Calculated properties

Q: What does GGA-PBEsol give for CsVOBrCl3 (P1, triclinic)?
A: The theoretical direct band gap is 0.902 eV.